Computed values

| crystal | space group | theory | bulk elastic modulus [GPa] |
|---|---|---|---|
| Y5GaSe5 | C2/m, no. 12 | r²SCAN+rVV10 | 62 |